Computed values

| Compound | Space group | Method | Remark | Excess enthalpy over a mechanical mixture of Fm-3m GdPd2In and Fm-3m GdRh2In [meV/atom] |
|---|---|---|---|---|
| Gd3Pd2Rh4In3 | Imm2, No. 44 | HISS | doubtful: the cell and its end members may not have kept one structure | 45.38 |